Simulation summary

A Zn atom (neighbours O at 1.91, 1.97, 2.06, 2.10 and 2.47 Å; nearest metal Zn at 2.91 Å; 3.53 Å from the defect) at interstitial H (charge 0; as H on metal; nearest metals Zn at 1.9 Å, Zn at 1.9 Å, Zn at 2.8 Å, Ga at 2.9 Å and Ga at 3.4 Å) in amorphous oxide of Ga and Zn in the atomic ratio 1:2 was studied in LAK on r²SCAN geometries (remark: a learned potential made the glass; the structure isn't a minimum in HSE06; the isotropic part lacks core polarization; this form is never the stable one in HSE06), where its isotropic ⁶⁷Zn hyperfine coupling constant equals -4.7 MHz, its smallest-magnitude principal value of the ⁶⁷Zn hyperfine tensor equals -3.3 MHz, its intermediate-magnitude principal value of the ⁶⁷Zn hyperfine tensor equals -5.1 MHz and its largest-magnitude principal component of the zinc-67 hyperfine interaction equals -5.6 MHz.
Within r²SCAN+rVV10, the reaction Ru(tmm)(CO)3 → Ru(tmm)(CO)2* + CO* (Ru(tmm)(CO)3 = tricarbonyl(trimethylenemethane)ruthenium) at a full inhibitor layer of hexafluoroacetylacetone (enol) (bound by Hhfac → C5HO2F6* + ½ H2; 2.7 per nm²), less one molecule per cell, on Cu(111) (clean surface) (A = 1.48 nm² per cell) (remark: the inhibitors move aside, over an unknown barrier) is found to have a Bader partial charge on the reacting Cu atom in the transition-state structure of 0.15 e, a Bader partial charge on the reacting Ru atom in the transition-state structure of 0.61 e and a Bader partial charge on the reacting C atom in the transition-state structure of 0.83 e.
β-Si3N4(0001) with 6.0 NH2 and 6.0 NH per nm², after replacing 0.7 NH2 per nm² by Br (1.50 nm² cell) was studied in r²SCAN+rVV10, where its Q_Bader (mean, before modification) of surface Si that ends up bonded to 1 added Br equals 3.22 e, its mean net atomic charge (Bader) after modification, surface Si with 1 added Br neighbors equals 3.12 e, its mean interatomic distance, prior to modification, along the Si–N back bonds that stay intact, for surface Si binding 1 added Br equals 1.723 Å and its d_bb(Si–N), mean over intact back bonds, after modification, surface Si bonded to 1 added Br equals 1.706 Å.
Within LC-ωPBE-D3(BJ)/SMD//B3LYP-D4, the aqueous oxidation of the Si-Ge bond of SiH2(GeH3)-GeH3 (a cluster model of SiGe) by peracetic acid with HF (concerted oxidation pathway, 3 extra explicit waters, 1 mol L⁻¹ pre-associated etchant) (remark: this method missed its lab check) is found to have a Gibbs free energy of association of the separated reactants into the reactant complex at 25 °C of 17.5 kJ mol⁻¹, a Gibbs energy of the transition state relative to the separated reactants (Si-O forms, Ge-O forms, Si-Ge breaks, O-O breaks and 2 H transfers, 25 °C) of 136.2 kJ/mol and a ΔG of the product complex vs. separated reactants (25 °C) of -406.0 kJ mol⁻¹.
Within r²SCAN+rVV10 with HSE06 band edges, an interstitial silicon atom (Siᵢ) in molybdenite (MoS₂) [#194] (remark: a lower state may be missing) is found to have a (+/2+) CTL above the VBM of 0.83 eV and a (+/2+) CTL below the CBM of 0.65 eV.
the gas-phase reaction HCl + SiH(OSiH3)3 → H2 + SiCl(OSiH3)3 (second reactant: a molecular model of a hydride; surface modeled: silica) was studied in ωB97M-V//ωB97X-D3(BJ) (remark: not checked against measurements), where its ΔH‡ (298 K, singlet path, vs. separated reactants) equals 129.8 kJ mol⁻¹.
Within r²SCAN, As substituting for Si at the Σ5 (310)[001] symmetric tilt grain boundary in diamond-cubic Si (substituting on the most open Si site, charge +1, one solute atom per 0.94 nm²) (remark: not checked against measurements; no finite-size charge correction) is found to have an energy change on moving the solute from a substitutional site in bulk Si to the segregation site of 0.06 eV.
A Ga atom (with a share of the trapped electrons; neighbours O at 1.94, 1.97, 1.97 and 2.09 Å; nearest metal Ga at 2.41 Å; 2.52 Å from the defect) at interstitial H (charge -1; as a hydroxyl; nearest metals Ga at 2.5 Å, Ga at 2.5 Å, Zn at 2.9 Å, Ga at 3.0 Å and Ga at 3.2 Å) in amorphous oxide of Ga and Zn in the atomic ratio 2:1 was studied in LAK on r²SCAN geometries (remark: such values missed their lab check; a learned potential made the glass; metals trap two of the electrons, and in HSE06 such forms are almost never as stable as charge +1; includes a lasting rearrangement of the glass; the sign means little, as η is near 1), where its NQCC C_Q for Ga-71 equals -29.6 MHz and its quadrupolar asymmetry parameter η_Q equals 0.99.